DFT results

1. CuInF4 (Cmmm): SevenNet-0 (machine-learned potential) ΔHf -1.9 eV atom⁻¹
2. MgCdGa4O8 (F-43m): DFT (LDA) ΔHf -2.3 eV atom⁻¹
3. In2O3 (Pbcn): DFT (r2SCAN) ΔHf -1.8 eV atom⁻¹ [measured: In2O3 (bixbyite, Ia-3): formation enthalpy -926 kJ/mol]
4. Lu4CoNi2 (P-3): DFT-PBE ΔHf -0.4 eV atom⁻¹
5. PtAgCuAl (Pmmm): optB88-vdW ΔHf -0.3 eV atom⁻¹
6. BaMgGa4 (Pmmm): DFT-PBE ΔHf -0.2 eV atom⁻¹
7. PtCuAl2 (P3m1): SevenNet-0 (machine-learned potential) ΔHf -0.3 eV atom⁻¹
8. WCo7 (Pmm2): DFT (LDA) (remark: doubtful: it includes the strain energy of another functional's geometry) ΔHf 0.1 eV atom⁻¹
9. SbAlNP (P3m1): r2SCAN+D3(BJ) (remark: doubtful: it includes the strain energy of another functional's geometry) ΔHf 0.0 eV atom⁻¹
10. Pb4SnS4Se (R3m): DFT-PBE ΔHf -0.5 eV atom⁻¹
11. RuRhCo (Imm2): DFT-PBE ΔHf 0.1 eV atom⁻¹
12. NbGe2Sb (P3m1): r2SCAN+D3(BJ) ΔHf 0.3 eV atom⁻¹
13. NaGaSSe (R3m): PBE+D3(BJ) ΔHf -0.2 eV atom⁻¹
14. ordered Mg0.25Cd0.5Zn0.25O (Pm): DFT-PBEsol ΔHf -1.5 eV atom⁻¹
15. CaWO3 (Pm-3m): DFT-PBEsol ΔHf -2.4 eV atom⁻¹
16. Sc2CdSnO6 (P-6m2): DFT-PBE ΔHf -2.1 eV atom⁻¹